DFT results

Calculations on wurtzite CdS [P63mc] (-1.5% uniaxial strain along [1-100], other dimensions held) with hybrid DFT (HSE06) yield a theoretical band gap of 1.98 eV. In experiments on unstrained CdS (wurtzite, P63mc), the band gap is 2.42 eV (at Γ).
With hybrid DFT (HSE06), we obtain for Pb2SnSe2Te [Immm] a theoretical band gap of 0.17 eV.
Calculations on Mg6CdZnO8 [P4/mmm] with hybrid DFT (HSE06) yield a theoretical band gap of 2.96 eV.
Calculations on PbTi2SnO6 [Amm2] ((001) plane strained biaxially by +3.6%, remaining dimensions unchanged) with DFT (PBEsol) yield a theoretical band gap of 1.31 eV.